Calculated properties

low-density a-InGaZnO4 (ρ = 4.75 g/cm³), Zn atom (bonded to 4 O; 3.82 Å from the defect) at an O vacancy holding two H (charge 0; as two H on metals; the missing O was bonded to 2 In and 1 Ga; nearest metals Ga at 1.9 Å, In at 2.3 Å, In at 2.3 Å, In at 3.5 Å and Zn at 4.0 Å) / DFT-r2SCAN (remark: such values missed their lab check; a learned potential made the glass) / quadrupole coupling C_Q of ⁶⁷Zn: 22.1 MHz / field-gradient asymmetry η: 0.44
amorphous In-Zn oxide (In:Zn = 1:5), Zn atom (bonded to 4 O; 2.31 Å from the defect) at an O vacancy (charge 0; the missing O was bonded to 1 In and 4 Zn; nearest metals Zn at 1.7 Å, Zn at 1.7 Å, In at 2.3 Å, Zn at 2.3 Å and Zn at 2.4 Å) / DFT-r2SCAN (remark: such values missed their lab check; a learned potential made the glass; it may ionize in a larger cell) / quadrupole coupling C_Q of ⁶⁷Zn: 20.1 MHz / field-gradient asymmetry η: 0.48
amorphous mixed oxide of indium, gallium and zinc in the atomic proportions 1:3:6, Zn atom (bonded to 4 O at 1.94 to 2.03 Å), pristine, quenched model 3 / r²SCAN with semicore states (remark: such values missed their lab check; a learned potential made the glass) / quadrupole coupling C_Q of ⁶⁷Zn: 14.2 MHz
amorphous gallium-zinc oxide (2:1 Ga:Zn), Zn atom (bonded to 4 O; 2.50 Å from the defect) at interstitial H (charge +1; as a hydroxyl; nearest metals Ga at 2.4 Å, Zn at 2.5 Å, Zn at 2.5 Å, Ga at 2.7 Å and Ga at 2.8 Å) / LAK on r²SCAN geometries (remark: such values missed their lab check; a learned potential made the glass) / quadrupole coupling C_Q of ⁶⁷Zn: 21.0 MHz